Simulation summary

Within GGA-PBEsol, W replacing Ti (7-fold site) in Se4 Ti5 [I4/m, tetragonal] (1-in-15 replacement) is found to have a near-Fermi-level density of states (DOS, window half-width ≈ 0.4 eV) of 0.646 states/eV per atom. The (110) face of Pt3 Sb2 [Ibam, orthorhombic] (thickness t = 11.1 Å) was studied in GGA-PBEsol, where its vacuum work function equals 4.5 eV. Within OFR2, Fe3 Ni2 Pd1 Pt3 [Cm, monoclinic] is found to have a near-Fermi-level density of states (DOS, window half-width ≈ 0.4 eV) of 0.823 states/eV per atom, a degree of spin polarisation around E_F of -49.36 % and a largest on-site spin moment of 3.146 μ_B. Within r²SCAN, FeCoNi2Pt4 [I4/mmm] is found to have an atomic volume of 13 Å^3/atom. Within vdW-DF-cx, a neutral Ru vacancy in Ca2RuAgO6 [R3] (40-atom cell, from the pure elements) (remark: doubtful: it includes the strain energy of another functional's geometry) is found to have an energy of formation of 6.6 eV. Cd replacing In (site 1 of 2) in In3 O2 Y9 [P-3m1, trigonal] (1-in-6 replacement) was studied in HSE, where its near-Fermi-level density of states (DOS, window half-width ≈ 0.4 eV) equals 0.690 states/eV per atom. Within PBEsol+DMFT, a sheet of Cr1 O5 P1 [P4/n, tetragonal] (layer count 1) is found to have a computed E_gap of 1.5 eV. Within HSE, the (100) face of Mg4 Ni1 Rh1 [I422, tetragonal] (thickness t = 9.3 Å) (remark: doubtful: it includes the strain energy of another functional's geometry) is found to have a surface energy σ of 1.4 J/m2.